According to ωB97M-V/SMD//B3LYP-D4, the second intermediate in the aqueous cleavage of the Si-O bond of Si(CH2OH)(OH)2-OSiH3 (a cluster model of a low-k film or a silane's monolayer) by HF with H3O⁺ (3 further explicit waters, etchant at 1 mol/L, its parts already together, associative path; at this point: adduct) has a Si-O Wiberg bond order (bond to the leaving group) of 0.31, an intrinsic atomic orbital charge on the central Si of 1.82 e, an intrinsic atomic orbital charge on the leaving O of -0.84 e and a Si-F Wiberg bond order (new bond) of 0.53.
At the HSE06-D3(BJ)//r²SCAN+rVV10 level, the reaction Ga(C2H5)3(g) → Ga(C2H5)2* + C2H5* (dissociative adsorption; Ga(C2H5)2 goes to the N atom and C2H5 to the Al atom) at two bonded surface atoms (bare Al and bare N) on clean AlN(11-20) surface (1.07 nm² supercell) (remark: not checked against measurements) shows an adsorption energy before reaction (negative if bound) of -3.01 eV and a reaction energy (from the separated reactants to the product) of -2.58 eV.
According to r²SCAN+rVV10, tetragonal (P42/nmc) Hf0.5Zr0.5O2 with Y on 6.25% of the cation sites and Ta on 6.25% of the cation sites (clamped to the polar phase's (001) plane at -2% biaxial strain, in its own lowest orientation, one quasi-random Hf14Zr14Y2Ta2O64 cell) (remark: this method missed its lab check) has an energy relative to the polar Pca21 film of 26.4 meV per formula unit.
According to optB88-vdW//rev-vdW-DF2, the reaction Ru(tmm)(CO)3* → Ru(tmm)(CO)2* + CO* on Ru(10-15) precovered with 8.9 CO per nm² (1.69 nm² cell, tmm: trimethylenemethane) (remark: the same calculation in rev-vdW-DF2 missed its lab check on clean surfaces' barriers; the clean surface's value is doubtful) has an energy of the transition state less that on the clean surface, both relative to the gas of 2.04 eV.
According to r²SCAN, F trapped at a vacancy of Si in IrSi (space group Pnma) (F next to 4 Ir) has a Bader charge of F of -0.68 e and a Bader volume of F of 9.9 Å³.
At the DD-PBE0 on HSE06 geometries level, zinc incorporated on the yttrium sublattice (ZnY) in bixbyite yttria (charge +1, spin 1, on the Y site with 6 O at a mean 2.28 Å, about C2 symmetry, nucleus: Y with 6 O at 2.21 to 2.34 Å, 2.34 Å from the atom with the most spin, mean of 2 alike) (remark: a lower, rearranged state exists; the isotropic part lacks core polarization) shows an isotropic ⁸⁹Y hyperfine coupling a of 2.99 MHz and an axial ⁸⁹Y hyperfine coupling b (A∥ = a + 2b) of -0.06 MHz.
At the r²SCAN level, the complex formed by nitrogen incorporated on the oxygen sublattice and magnesium incorporated on the gallium sublattice (NO–MgGa) in beta-gallium(III) oxide (space group #12) (q = +3, 6-coordinate Ga and 3-coordinate O sites, point group C1) shows a mean distance from N to 2 O neighbours (for the defect's N) of 1.352 Å and a net spin moment of 1 μB.
At the r²SCAN with semicore states level, an O atom (bonded to 1 In and 2 Ga at 1.81 to 2.20 Å) in amorphous In-Ga oxide (In:Ga = 1:5) (defect-free, quenched sample 8) (remark: such values missed their lab check; a learned potential made the glass) shows a quadrupole coupling C_Q of ¹⁷O of 5.02 MHz.
According to r²SCAN, an arsenic vacancy (VAs) in zinc blende aluminum arsenide (space group #216) (net magnetization 1 μB (q = +2), 0 μB (q = +1)) (remark: one charge is never the lowest (negative U); such values missed their lab check) has an effective phonon energy (charge +2, along the +2/+1 configuration coordinate) of 17 meV, a relaxation energy (charge +1, from the geometry of charge +2) of 0.61 eV, a Huang Rhys factor (charge +1, from the geometry of charge +2) of 33, an effective phonon energy (charge +1, along the +2/+1 configuration coordinate) of 18 meV and an emission width at 0 K (electron capture at charge +2) of 0.22 eV.
According to PBEsol on HSE06 geometries, the complex formed by a native oxygen interstitial and chlorine incorporated on the oxygen sublattice (O_i–Cl_O) in sapphire (aluminum oxide) (charge 0, spin 1/2, about C1 symmetry, nucleus: Al with 4 O at 1.77 to 1.85 Å and 1 Cl at 2.28 Å, 2.93 Å from the atom with the most spin) (remark: this charge is never the stable one) has a quadrupole coupling eQVzz/h of ²⁷Al of 14.2 MHz and a net spin on the atom (in its Voronoi cell) of -0.002 electrons.
According to DD-PBE0, oxygen interstitial defect in amorphous In-Ga-Zn oxide of metal composition In:Ga:Zn = 4:1:1 (where, in charge state 0, a peroxide bond joins an O with 2.15 and 2.37 Å bonds to In and an O with 2.15, 2.28 and 2.38 Å bonds to In) (remark: a learned potential made the glass; not checked against measurements, and a related check on crystals missed; a single hole may be bound too weakly; one site in one model; includes a lasting rearrangement of the glass) has a transition level below conduction band (0/-1) of 0.85 eV, a transition level below conduction band (-1/-2) of 1.40 eV, a transition level above valence band (0/-1) of 2.09 eV and a transition level above valence band (-1/-2) of 1.53 eV.
At the PBEsol on r²SCAN geometries level, Cu migration by the vacancy mechanism in AuAl2 (space group Fm-3m) (on Al's site, paired with a vacancy of Al, rich limits set by the pure elements or spontaneous vacancies, ignoring other compounds) (remark: the same calculation in r2SCAN missed its lab check; an upper bound; diffusion in real samples may be far faster) shows an activation energy of diffusion with equilibrium vacancies (Au-rich) of 2.15 eV and an activation energy of diffusion with equilibrium vacancies (Al-rich) of 2.83 eV.